Relaxed structures from a DFT study of interstitial H in amorphous In-Ga-Mg oxide (In:Ga:Mg = 1:1:1)

They can include metastable forms and reference structures, such as a clean host or a free molecule. Learned potentials proposed many of the starting structures, and made any amorphous part.

A periodic cell (Ga22HIn22Mg22O88, charge -1), relaxed in HSE06:
155
Lattice="12.4288 0 0 0 12.4288 0 0 0 12.4288" pbc="T T T"
O 6.824 8.823 0.032
In 2.015 0.059 0.36
Ga 1.328 4.477 0.414
O 5.333 6.056 0.354
O 8.391 1.659 0.481
O 8.41 5.795 0.535
In 1.946 8.514 0.523
O 5.778 2.78 0.6
In 6.78 4.546 0.565
O 2.208 6.256 0.612
O 8.344 11.371 0.559
O 0.182 2.783 0.733
Ga 9.592 0.328 0.777
Mg 6.646 0.903 0.752
Ga 11.362 6.887 0.843
Ga 8.372 9.524 0.813
O 3.374 1.511 0.959
Ga 11.012 3.806 0.967
O 12.335 8.437 1.072
O 12.138 5.265 1.277
In 5.152 7.949 1.441
O 4.908 10.034 1.485
O 2.154 4.164 2.127
O 10.999 10.824 2.138
O 1.089 0.388 2.234
O 3.108 7.958 2.332
O 10.36 0.967 2.381
O 5.899 0.328 2.484
O 10.112 3.969 2.529
Ga 2.486 6.045 2.509
O 8.607 8.772 2.458
O 7.063 4.778 2.638
In 8.271 6.599 2.57
O 10.576 6.909 2.591
In 1.062 2.435 2.689
In 4.103 1.327 2.92
In 11.261 8.935 2.875
Ga 5.16 11.086 2.889
Ga 9.589 2.403 3.224
O 6.227 7.457 3.15
O 3.49 11.745 3.268
O 7.85 1.875 3.371
O 1.093 6.686 3.511
Ga 10.718 12.007 3.544
Ga 6.822 3.344 3.631
In 11.905 5.458 3.731
O 3.907 5.657 3.699
In 1.481 11.517 3.836
O 0.629 9.581 3.915
O 5.137 2.801 4.102
O 0.022 3.501 4.115
Mg 8.244 9.711 4.125
O 6.473 10.689 4.084
Mg 7.414 0.093 4.224
O 2.579 2.074 4.194
Mg 2.208 8.262 4.17
Ga 4.982 6.974 4.439
O 9.183 11.492 4.44
O 8.528 6.345 4.643
O 12.03 0.092 4.75
In 3.409 3.971 4.82
O 10.25 8.969 4.81
O 10.055 2.251 5.001
O 4.198 8.549 5.008
O 7.32 3.571 5.474
Ga 9.785 7.301 5.474
Mg 11.877 2.363 5.576
O 11.506 6.607 5.603
Mg 12.278 8.708 5.634
Mg 5.827 9.627 5.568
Mg 7.385 5.435 5.891
O 2.083 11.64 5.855
O 4.685 0.389 5.979
Mg 2.782 1.127 6.02
O 2.153 5.086 5.976
O 5.599 6.145 5.992
O 7.519 0.942 6.118
Ga 8.678 2.425 6.109
O 1.63 8.265 6.132
In 5.723 2.167 6.214
O 7.754 9.575 6.183
In 9.58 10.52 6.465
O 3.805 2.885 6.681
In 0.242 11.915 6.706
Mg 3.202 9.145 6.847
O 0.96 1.719 6.854
O 11.652 10.065 6.935
O 11.582 3.834 7.015
Mg 2 6.657 7.084
O 4.901 10.097 7.197
In 1.226 3.848 7.252
O 9.524 7.304 7.279
Ga 4.711 11.867 7.507
Mg 11.21 6.175 7.662
O 7.8 5.154 7.775
Ga 5.169 6.438 7.808
O 9.7 12.042 7.792
O 9.086 2.584 7.889
O 3.632 7.438 7.902
In 7.93 0.709 8.292
O 6.316 2.377 8.26
Ga 8.156 6.849 8.346
O 6.495 7.644 8.412
O 0.964 5.69 8.503
Mg 6.445 9.77 8.495
Ga 10.676 3.317 8.554
O 3.517 0.131 8.736
Mg 4.221 3.002 8.701
O 5.201 4.82 8.726
O 0.342 12.079 8.738
Mg 12.392 9.494 8.764
O 6.154 11.967 8.766
Ga 6.895 4.021 8.914
O 2.032 9.652 8.881
O 2.221 3.231 9.017
Mg 0.978 1.557 9.052
O 11.537 7.749 9.053
O 10.543 5.026 9.262
O 11.51 1.998 9.536
Mg 10.752 12.283 9.553
Ga 2.043 4.822 9.945
In 3.294 8.271 9.911
O 8.052 9.767 9.868
In 2.009 11.47 9.901
O 5.209 9.286 10.034
Mg 12.091 6.169 10.138
O 8.476 7.044 10.15
Ga 4.88 0.257 10.222
O 8.794 0.596 10.182
O 11.274 10.344 10.22
O 3.271 6.175 10.262
In 9.984 8.63 10.296
O 4.581 2.047 10.457
O 7.698 3.94 10.597
Mg 6.906 8.235 10.576
O 1.268 0.842 10.984
H 1.499 8.159 11.03
Mg 7.907 11.456 10.954
O 0.661 4.783 11.118
In 9.339 5.314 11.071
Mg 8.744 2.305 11.165
O 3.576 11.637 11.291
Mg 11.971 1.849 11.492
O 10.856 6.704 11.563
O 6.128 12.134 11.561
O 10.28 3.443 11.78
O 3.113 4.086 11.851
In 5.088 10.244 11.891
O 10.992 0.141 12.021
Ga 3.719 5.912 12.003
Ga 4.173 2.626 12.142
O 3.862 8.319 12.072
O 9.929 9.17 12.334
In 11.592 10.512 12.378
O 1.269 10.571 12.424

A periodic cell (Ga22HIn22Mg22O88, charge +1), relaxed in r2SCAN:
155
Lattice="12.4288 0 0 0 12.4288 0 0 0 12.4288" pbc="T T T"
In 11.613 10.442 0.044
O 9.863 9.174 0.222
O 8.218 11.511 0.287
In 1.906 0.141 0.419
O 8.415 1.754 0.384
In 6.674 4.535 0.435
O 8.396 5.61 0.447
O 5.25 6.146 0.43
Mg 6.694 0.909 0.521
Ga 1.283 4.596 0.481
Ga 9.56 0.357 0.596
O 5.684 2.785 0.667
O 2.092 6.405 0.663
Ga 8.156 9.719 0.701
O 0.213 2.791 0.773
In 2.018 8.668 0.782
Ga 11.03 3.789 0.949
Ga 11.448 6.955 0.856
O 12.408 8.506 0.941
O 3.078 1.768 1.118
O 12.074 5.275 1.275
O 4.819 9.956 1.45
In 5.393 7.929 1.596
O 5.651 0.317 1.997
O 1.081 0.325 2.302
O 10.34 0.847 2.279
O 2.158 4.295 2.254
O 10.332 7.044 2.343
O 11.347 10.701 2.305
O 9.876 3.839 2.372
O 3.263 7.967 2.372
In 8.778 5.693 2.533
Ga 2.553 6.137 2.541
O 8.164 9.438 2.52
In 1.169 2.432 2.644
O 6.94 4.679 2.591
In 10.173 9.058 2.682
Ga 5.269 11.131 2.695
In 4.11 1.318 2.906
Ga 9.496 2.233 3.121
H 0.268 9.825 3.086
O 7.753 1.671 3.304
O 1.117 6.831 3.493
O 6.209 7.76 3.499
Ga 10.87 12.016 3.538
Ga 6.782 3.192 3.552
O 3.693 11.701 3.599
O 3.883 5.803 3.871
O 0.867 9.725 3.861
In 1.609 11.721 4.006
O 5.113 2.719 4.129
O 12.405 3.332 4.064
Mg 2.272 8.323 4.191
O 6.272 10.961 4.211
O 2.578 1.976 4.251
Mg 7.295 9.275 4.303
In 0.184 5.301 4.416
Mg 7.681 12.372 4.399
O 9.413 11.475 4.492
O 8.658 6.124 4.584
Ga 4.879 7.225 4.645
O 12.133 0.17 4.799
In 3.447 3.972 4.813
O 10.377 8.792 4.771
O 10.023 2.219 4.888
O 3.999 8.821 5.018
Mg 4.57 10.86 5.307
O 7.289 3.545 5.383
Ga 9.862 7.147 5.426
Mg 11.867 2.176 5.534
Mg 12.283 8.621 5.493
O 1.875 4.996 5.815
Mg 7.331 5.423 5.8
O 11.617 6.552 5.755
Ga 8.705 2.521 6.047
O 5.572 6.183 6.011
O 2.149 11.551 6.013
O 7.597 0.973 6.106
O 1.598 8.189 6.113
Mg 2.822 1.093 6.181
O 7.822 9.537 6.238
O 4.698 0.302 6.257
In 5.745 2.114 6.258
In 9.699 10.371 6.327
O 3.784 2.936 6.68
In 0.165 11.865 6.813
O 11.606 3.695 6.911
Mg 3.112 9.146 6.885
O 11.755 9.927 6.882
O 1.012 1.599 6.959
Mg 1.955 6.592 7.085
O 9.525 7.221 7.222
O 4.789 10.148 7.183
In 1.228 3.728 7.325
O 10.111 11.998 7.638
O 7.733 5.097 7.702
Mg 11.218 6.223 7.724
O 9.099 2.588 7.839
Ga 5.219 6.403 7.82
O 3.644 7.372 7.806
Mg 6.667 9.626 7.899
Ga 4.981 11.818 7.872
In 8.274 0.564 8.102
O 6.198 2.347 8.301
Ga 8.191 6.756 8.33
O 6.538 7.623 8.394
Ga 10.728 3.261 8.491
O 0.975 5.58 8.492
O 6.708 11.644 8.537
Mg 4.25 3.038 8.754
O 5.19 4.849 8.819
Mg 12.371 9.412 8.758
Ga 6.879 3.974 8.897
O 0.412 11.945 8.856
O 3.665 0.028 8.992
O 1.99 9.513 9.049
Mg 1.039 1.448 9.099
O 2.26 3.179 9.077
O 11.569 7.673 9.094
O 10.564 4.968 9.214
O 11.569 1.966 9.492
In 3.516 8.273 9.741
Mg 10.86 12.189 9.659
O 8.262 9.655 9.924
Ga 2.059 4.767 10.021
O 5.29 9.363 9.966
O 8.926 0.545 10.083
Mg 12.07 6.072 10.145
O 8.468 6.941 10.136
In 1.916 11.292 10.164
O 3.122 6.273 10.275
O 11.345 10.216 10.337
Mg 6.945 8.276 10.43
In 10.022 8.533 10.45
Mg 7.734 11.458 10.533
Ga 4.57 0.444 10.562
O 4.426 2.228 10.627
O 7.69 3.884 10.565
O 1.279 0.875 11.019
Mg 8.814 2.286 11.026
In 9.369 5.244 11.035
O 0.627 4.736 11.146
O 6.061 12.166 11.364
Mg 11.989 1.942 11.46
O 10.851 6.734 11.565
O 3.495 11.708 11.594
O 10.378 3.386 11.716
In 5.044 10.221 11.844
O 3.054 4.29 11.94
O 3.623 8.371 11.909
O 11.066 0.112 11.993
Ga 3.62 6.195 12.032
Ga 4.024 2.805 12.318
O 1.303 10.576 12.312
O 6.728 8.787 12.401

A periodic cell (Ga22HIn22Mg22O88, charge +1), relaxed in HSE06:
155
Lattice="12.4288 0 0 0 12.4288 0 0 0 12.4288" pbc="T T T"
In 11.612 10.438 0.052
O 9.864 9.185 0.232
O 8.207 11.501 0.283
In 1.908 0.156 0.422
O 8.406 1.742 0.384
Mg 6.676 0.926 0.5
Ga 1.269 4.609 0.469
In 6.645 4.573 0.502
O 8.394 5.571 0.461
O 5.229 6.162 0.459
Ga 9.54 0.344 0.598
O 5.683 2.816 0.624
O 2.09 6.408 0.663
Ga 8.152 9.714 0.701
O 0.202 2.792 0.767
Ga 11.423 6.962 0.837
In 2.005 8.664 0.775
Ga 11.024 3.789 0.927
O 12.408 8.492 0.895
O 3.098 1.77 1.096
O 12.051 5.283 1.241
O 4.833 9.982 1.446
In 5.367 7.957 1.588
O 5.651 0.358 1.994
O 2.14 4.3 2.214
O 1.106 0.365 2.307
O 10.322 0.81 2.288
O 10.309 7.058 2.318
O 11.363 10.67 2.339
O 9.892 3.814 2.368
O 3.244 7.969 2.363
In 8.811 5.662 2.541
Ga 2.541 6.13 2.536
O 8.169 9.46 2.524
In 1.163 2.464 2.643
O 6.966 4.668 2.628
In 10.159 9.055 2.7
Ga 5.272 11.17 2.68
In 4.107 1.352 2.893
Ga 9.513 2.214 3.125
H 0.256 9.835 3.114
O 7.772 1.667 3.329
O 1.121 6.808 3.515
O 6.201 7.765 3.47
Ga 6.8 3.179 3.583
O 3.696 11.737 3.579
Ga 10.876 11.999 3.552
O 3.873 5.785 3.864
O 0.888 9.734 3.859
In 1.616 11.724 3.978
O 5.127 2.716 4.138
O 12.425 3.347 4.085
O 2.595 2.028 4.235
Mg 2.27 8.314 4.18
O 6.262 10.978 4.199
Mg 7.272 9.287 4.287
Mg 7.691 12.364 4.414
In 0.209 5.3 4.478
O 9.423 11.472 4.51
O 8.684 6.118 4.584
Ga 4.888 7.204 4.615
O 12.146 0.149 4.808
In 3.472 3.977 4.841
O 10.406 8.782 4.776
O 10.041 2.207 4.89
O 4.008 8.798 4.989
Mg 4.552 10.894 5.291
O 7.307 3.535 5.401
Ga 9.871 7.15 5.436
Mg 11.884 2.167 5.536
Mg 12.299 8.628 5.513
O 1.896 4.985 5.849
Mg 7.344 5.419 5.79
O 11.622 6.549 5.782
Ga 8.719 2.496 6.047
O 5.584 6.187 5.994
O 2.184 11.577 5.966
O 7.599 0.966 6.116
O 1.615 8.184 6.115
Mg 2.838 1.118 6.159
O 7.838 9.532 6.207
O 4.7 0.308 6.269
In 5.758 2.103 6.267
In 9.706 10.374 6.328
O 3.813 2.937 6.677
Mg 3.191 9.072 6.828
In 0.248 11.844 6.802
O 11.618 3.665 6.921
O 11.772 9.948 6.883
O 1.036 1.597 6.958
Mg 1.951 6.592 7.104
O 4.797 10.143 7.147
O 9.522 7.235 7.224
In 1.217 3.728 7.344
O 7.732 5.115 7.691
Mg 11.204 6.25 7.745
O 10.043 11.947 7.68
O 9.108 2.569 7.833
Ga 5.236 6.406 7.806
O 3.652 7.363 7.814
Mg 6.675 9.628 7.844
Ga 4.97 11.8 7.869
In 8.256 0.555 8.117
O 6.202 2.355 8.296
Ga 8.188 6.766 8.328
O 6.543 7.641 8.37
Ga 10.722 3.258 8.496
O 0.971 5.587 8.499
O 6.696 11.629 8.523
Mg 4.258 3.053 8.749
O 5.205 4.855 8.8
Mg 12.359 9.417 8.777
O 0.412 11.942 8.842
Ga 6.891 3.977 8.879
O 3.66 12.41 8.999
Mg 1.03 1.444 9.103
O 2.264 3.197 9.073
O 11.553 7.683 9.109
O 1.952 9.498 9.135
O 10.556 4.968 9.208
O 11.571 1.967 9.494
Mg 10.836 12.164 9.637
In 3.5 8.274 9.75
Ga 2.058 4.786 10.019
O 5.266 9.347 9.979
O 8.272 9.66 9.957
O 8.909 0.548 10.091
O 8.452 6.947 10.131
Mg 12.045 6.071 10.15
In 1.887 11.288 10.189
O 3.139 6.279 10.274
Mg 6.94 8.299 10.421
O 11.341 10.216 10.35
O 7.716 3.88 10.524
In 10.014 8.538 10.463
Ga 4.551 0.428 10.558
O 4.405 2.208 10.61
Mg 7.734 11.456 10.552
O 1.261 0.855 11.022
Mg 8.801 2.287 11.032
In 9.34 5.241 11.026
O 0.631 4.764 11.14
O 6.043 12.156 11.36
Mg 11.964 1.91 11.463
O 10.812 6.732 11.555
O 3.479 11.701 11.598
O 10.366 3.383 11.706
In 5.033 10.221 11.84
O 3.054 4.3 11.924
O 3.61 8.374 11.92
O 11.051 0.093 12.014
Ga 3.612 6.2 12.035
Ga 4.02 2.815 12.29
O 6.718 8.792 12.403
O 1.294 10.595 12.355
